| Compound | Space group | System | Functional | Remark | Result |
|---|---|---|---|---|---|
| W3MoO12 | P4 | neutral H interstitial, 32-atom cell | DFT (PBEsol) | - | net spin moment of the cell 0.999 μB; largest spin moment on one atom 0.351 μB |
| EuGe2-type CaSi2 | P-3m1 | (11-20) surface, 9.7 Å film | DFT (PBE) | - | density of states within about 0.2 eV of the Fermi level 0.264 states/eV per atom |
| BaAg₂As₂ | I4/mmm | - | DFT (r2SCAN) | - | density of states within about 0.4 eV of the Fermi level 0.292 states/eV per atom |
| ordered InTe₀.₅S₀.₅ | Pmn2₁ | (100) surface, slab thickness = 4.2 Å | RPBE | doubtful | calculated band gap 1.0 eV |
| ordered Sn₀.₅Si₀.₅O₂ | C222₁ | - | r2SCAN+D3(BJ) | - | energy of formation -2.2 eV per atom |
| HfSeTe | P3m1 | 2D sheet, N = 2 layers | optB88-vdW | - | density of states within about 0.2 eV of the Fermi level 0.163 states/eV per atom |
| AlIn₂Ga₃N₆ | C2/m | - | r2SCAN+D3(BJ) | - | highest zone-centre vibration of the computed cell 672.1 cm⁻¹ |
| BaScO₂I | C2/c | Te dopant on an I site, on 1 of 6 sublattice sites | PW91 | doubtful: it includes the strain energy of another functional's geometry | substitution energy 2.2 eV |